optB88-vdW on rev-vdW-DF2 geometries gives an ordered monolayer of the phosphonic acid C12H11O3P (R-PO(OH)2 → RPO3H* + ½ H2, R = biphenyl-4-yl) on adsorbate-free Ta(110) surface (3.72 molecules per square nanometre, with 2 in the computational cell) (remark: not checked against measurements) a grafting energy per molecule from the vapour onto the ungrafted surface (favourable when negative) of -3.98 eV.

r²SCAN+rVV10 on rev-vdW-DF2 geometries predicts that an ordered monolayer of the thiol C6H6S (R-SH → RS* + H*, R = phenyl, H* on a surface anion) on unmodified AlN (10-10) surface (3.24 molecules per square nanometre, with 1 in the computational cell) (remark: not checked against measurements) has a grafting energy per molecule from the vapour onto the ungrafted surface (favourable when negative) of -3.54 eV.

rev-vdW-DF2 gives an ordered monolayer of the phosphonic acid C6H6F9O3P (R-PO(OH)2 → RPO3H* + ½ H2, R = 1H,1H,2H,2H-perfluorohexyl) on adsorbate-free Ru(0001) surface (2.65 molecules per square nanometre, with 1 in the computational cell) (remark: not checked against measurements) a grafting energy per molecule from the vapour onto the ungrafted surface (favourable when negative) of -2.19 eV, an energy change per unit area on reaction of the gas with the uncoated surface (negative if energy is released) of -5.8 eV/nm² and a substrate workfunction (WF) before SAM deposition of 5.35 eV.

optB88-vdW on rev-vdW-DF2 geometries predicts that an ordered monolayer of the carboxylic acid C19H38O2 (R-COOH → RCOO* + H*, R = octadecyl, H* on a surface anion) on bare tetragonal SrTiO3(001), SrO-ended (3.3 molecules per square nanometre, with 1 in the computational cell) (remark: not checked against measurements) has a grafting energy per molecule from the vapour onto the ungrafted surface (favourable when negative) of -4.48 eV.

rev-vdW-DF2 predicts that an ordered monolayer of the carboxylic acid C19H38O2 (R-COOH → RCOO* + ½ H2, R = octadecyl) on bare Nb(110) (3.72 molecules per nm², 2 per cell) (remark: not checked against measurements; a carboxylate has bent over, and binds through its carbon too) has a grafting energy per molecule from the vapour onto the ungrafted surface (favourable when negative) of -4.74 eV and an energy change per unit area on reaction of the gas with the uncoated surface (negative if energy is released) of -17.7 eV/nm².

rev-vdW-DF2 gives an ordered monolayer of the aminosilane C8H21NSi (O-H* + R-SiMe2(NMe2) → O-SiMe2R* + HNMe2, R = butyl) on hydroxylated rutile SnO2(110), with 4.7 terminal OH and 4.7 bridging OH per nm² (2.33 molecules per nm², 1 per cell) (remark: not checked against measurements; sensitive to the slab's thickness) a grafting energy per molecule from the vapour onto the ungrafted surface (favourable when negative) of -0.91 eV and an energy change per unit area on reaction of the gas with the uncoated surface (negative if energy is released) of -2.1 eV/nm².

r²SCAN+rVV10 on rev-vdW-DF2 geometries predicts that an ordered monolayer of the carboxylic acid C7H6O2 (R-COOH → RCOO* + H*, R = phenyl, H* on a surface anion) on unmodified RuO2 (110) surface (3.4 molecules per square nanometre, with 2 in the computational cell) (remark: not checked against measurements; r2SCAN+rVV10's magnetism here may be an artefact; without spin, though the layer may be magnetic) has a grafting energy per molecule from the vapour onto the ungrafted surface (favourable when negative) of -2.79 eV.

BEEF-vdW on rev-vdW-DF2 geometries predicts that an ordered monolayer of the amine C6H7N (R-NH2 → RNH2*, R = phenyl) on pristine (010) surface of β-Ga2O3 (1.46 molecules per square nanometre, with 1 in the computational cell) (remark: not checked against measurements; the uncoated surface has a lower, rebuilt form) has a grafting energy per molecule from the vapour onto the ungrafted surface (favourable when negative) of -1.56 eV.

r²SCAN+rVV10 on rev-vdW-DF2 geometries gives an ordered monolayer of the carboxylic acid C7H6O2 (R-COOH → RCOO* + ½ H2, R = phenyl) on bare WC(0001), ending in W (3.9 molecules per square nanometre, with 2 in the computational cell) (remark: not checked against measurements; a carboxylate has bent over, and binds through its carbon too; a ring has leant over, and binds through its carbons) a grafting energy per molecule from the vapour onto the ungrafted surface (favourable when negative) of -2.85 eV.

rev-vdW-DF2 predicts that an ordered monolayer of the phosphonic acid C6H7O3P (R-PO(OH)2 → RPO3H* + H*, R = phenyl, H* on a surface anion) on adsorbate-free hexagonal-phase La2O3(0001) (2.99 molecules per square nanometre, with 2 in the computational cell) (remark: not checked against measurements; protons moved, so the layer isn't quite the equation's product; includes a rearrangement of the surface) has a grafting energy per molecule from the vapour onto the ungrafted surface (favourable when negative) of -3.85 eV and an energy change per unit area on reaction of the gas with the uncoated surface (negative if energy is released) of -11.5 eV/nm².

BEEF-vdW on rev-vdW-DF2 geometries predicts that an ordered monolayer of the alcohol C10H5F17O (R-OH → RO* + ½ H2, R = 1H,1H,2H,2H-perfluorodecyl) on bare Co(0001) (3.81 molecules per nm², 2 per cell) (remark: not checked against measurements) has a grafting energy per molecule from the vapour onto the ungrafted surface (favourable when negative) of -1.23 eV and a substrate workfunction (WF) before SAM deposition of 5.14 eV.

r²SCAN+rVV10 on rev-vdW-DF2 geometries predicts that an ordered monolayer of the carboxylic acid C9H18O2 (R-COOH → RCOO* + ½ H2, R = octyl) on adsorbate-free Ir(111) surface (4.49 molecules per square nanometre, with 2 in the computational cell) (remark: not checked against measurements; a thicker slab probably binds a little more strongly) has a grafting energy per molecule from the vapour onto the ungrafted surface (favourable when negative) of -1.51 eV.

rev-vdW-DF2 predicts that an ordered monolayer of the phosphonic acid C7H9O3P (R-PO(OH)2 → RPO3H* + ½ H2, R = benzyl) on adsorbate-free Al(111) surface (3.63 molecules per square nanometre, with 1 in the computational cell) (remark: not checked against measurements; a thicker slab binds a little more weakly) has a grafting energy per molecule from the vapour onto the ungrafted surface (favourable when negative) of -2.83 eV and an energy change per unit area on reaction of the gas with the uncoated surface (negative if energy is released) of -10.3 eV/nm².

optB88-vdW on rev-vdW-DF2 geometries gives an ordered monolayer of the phosphonic acid C11H26NO3P (R-PO(OH)2 → RPO3H* + H*, R = 11-aminoundecyl, H* on a surface anion) on bare monoclinic ZrO2(-111) (4.51 molecules per nm², 2 per cell) (remark: not checked against measurements; a proton has passed between the heads, so the equation gives their average form) a grafting energy per molecule from the vapour onto the ungrafted surface (favourable when negative) of -3.96 eV.

BEEF-vdW on rev-vdW-DF2 geometries gives an ordered monolayer of the phosphonic acid C6H6F9O3P (R-PO(OH)2 → RPO3H* + ½ H2, R = 1H,1H,2H,2H-perfluorohexyl) on bare Cu(100) (3.16 molecules per nm², 1 per cell) (remark: not checked against measurements) a grafting energy per molecule from the vapour onto the ungrafted surface (favourable when negative) of -1.56 eV and a substrate workfunction (WF) before SAM deposition of 4.73 eV.

BEEF-vdW on rev-vdW-DF2 geometries predicts that an ordered monolayer of the alcohol C8H18O (R-OH → RO* + ½ H2, R = octyl) on adsorbate-free Pt(111) surface (3.75 molecules per square nanometre, with 1 in the computational cell) (remark: not checked against measurements) has a grafting energy per molecule from the vapour onto the ungrafted surface (favourable when negative) of 0.13 eV and a substrate workfunction (WF) before SAM deposition of 5.92 eV.

rev-vdW-DF2 gives an ordered monolayer of the phosphonic acid C8H19O3P (R-PO(OH)2 → RPO3H* + ½ H2, R = octyl) on unmodified NiAl (110) surface (4.33 molecules per square nanometre, with 1 in the computational cell) (remark: not checked against measurements) a grafting energy per molecule from the vapour onto the ungrafted surface (favourable when negative) of -2.94 eV, an energy change per unit area on reaction of the gas with the uncoated surface (negative if energy is released) of -12.7 eV/nm² and a substrate workfunction (WF) before SAM deposition of 4.95 eV.

optB88-vdW on rev-vdW-DF2 geometries gives an ordered monolayer of the aminosilane C10H12F5NSi (O-H* + R-SiMe2(NMe2) → O-SiMe2R* + HNMe2, R = pentafluorophenyl) on 4H-polytype SiC(0001) with every topmost Si atom bearing one OH (2.04 molecules per square nanometre, with 1 in the computational cell) (remark: not checked against measurements; on the hexagonally stacked one of this polytype's two terraces) a grafting energy per molecule from the vapour onto the ungrafted surface (favourable when negative) of -0.55 eV.

optB88-vdW on rev-vdW-DF2 geometries gives an ordered monolayer of the carboxylic acid C9H18O2 (R-COOH → RCOO* + H*, R = octyl, H* on a surface anion) on uncovered (10-10) surface of hexagonal wurtzite-type ZnO (4.47 molecules per square nanometre, with 3 in the computational cell) (remark: not checked against measurements) a grafting energy per molecule from the vapour onto the ungrafted surface (favourable when negative) of -2.93 eV.

BEEF-vdW on rev-vdW-DF2 geometries gives an ordered monolayer of the alkyne C14H26 (C-H* + R-C≡CH → C-CH=CHR*, R = dodecyl) on diamond(111) surface whose top C atoms each carry one H (3.65 molecules per square nanometre, with 1 in the computational cell) (remark: not checked against measurements) a grafting energy per molecule from the vapour onto the ungrafted surface (favourable when negative) of -1.66 eV.

optB88-vdW on rev-vdW-DF2 geometries predicts that an ordered monolayer of the carboxylic acid C11H5F17O2 (R-COOH → RCOO* + H*, R = 1H,1H,2H,2H-perfluorodecyl, H* on a surface anion) on unmodified MgO (100) surface (3.79 molecules per square nanometre, with 2 in the computational cell) (remark: not checked against measurements) has a grafting energy per molecule from the vapour onto the ungrafted surface (favourable when negative) of -2.64 eV.

r²SCAN+rVV10 on rev-vdW-DF2 geometries predicts that an ordered monolayer of the carboxylic acid C7H6O2 (R-COOH → RCOO* + ½ H2, R = phenyl) on adsorbate-free Au(111) surface (3.92 molecules per square nanometre, with 2 in the computational cell) (remark: not checked against measurements; without the herringbone reconstruction) has a grafting energy per molecule from the vapour onto the ungrafted surface (favourable when negative) of -0.11 eV and a substrate workfunction (WF) before SAM deposition of 5.30 eV.

BEEF-vdW on rev-vdW-DF2 geometries gives an ordered monolayer of the alcohol C4H10O (R-OH → RO* + ½ H2, R = butyl) on adsorbate-free Ni(111) surface (4.81 molecules per square nanometre, with 1 in the computational cell) (remark: not checked against measurements) a grafting energy per molecule from the vapour onto the ungrafted surface (favourable when negative) of -0.42 eV and a substrate workfunction (WF) before SAM deposition of 5.28 eV.

BEEF-vdW on rev-vdW-DF2 geometries gives an ordered monolayer of the aminosilane C15H33NSi (O-H* + R-SiMe2(NMe2) → O-SiMe2R* + HNMe2, R = undec-10-enyl) on OH-covered (0001) face of α-Al2O3 bearing 15.3 bridging OH groups per square nanometre (2.56 molecules per square nanometre, with 2 in the computational cell) (remark: not checked against measurements) a grafting energy per molecule from the vapour onto the ungrafted surface (favourable when negative) of -0.65 eV.